According to DFT-r2SCAN, Nb2NiAl3 [P63/mmc] has a volume of 15 Å³ per atom.